First-principles data

- A15 Cr3Ru in Pm-3n: DFT (PBEsol) density 8.935 g/cm³, mean nearest-neighbor separation 2.353 angstrom, lattice parameter a 4.572 angstrom, average nearest-neighbor distance at the 12-coordinate Ru site 2.556 angstrom [measured: a = 4.683 Å (Cr3Si type, cast)]
- Rb2Na2Au2SbP in Pm: DFT (PBEsol) density 5.611 g/cm³, mean nearest-neighbor separation 2.854 angstrom, lattice parameter a 5.837 angstrom, b-axis length 5.935 angstrom, c-axis lattice parameter 6.817 angstrom, lattice angle β of the conventional cell 106.9 deg